Computed values

Q: What does HSE06 on r²SCAN geometries give for an O atom (neighbours Ga at 1.93 Å (which has 4 O), Ga at 1.96 Å (4 O), Ga at 1.97 Å (4 O), Ga at 2.13 Å (5 O); 2.21 Å from the defect) at an O vacancy (charge +2; the missing O was bonded to 2 Ga and 1 Zn; nearest metals Ga at 1.8 Å, Zn at 2.0 Å, Ga at 2.1 Å, Ga at 3.3 Å and Ga at 3.7 Å) in reduced-density amorphous InGaZnO₄ (ρ = 5.53 g cm⁻³) (remark: such values missed their lab check; a learned potential made the glass)?
A: The NQCC C_Q for ¹⁷O is -1.76 MHz and the EFG tensor asymmetry is 0.88.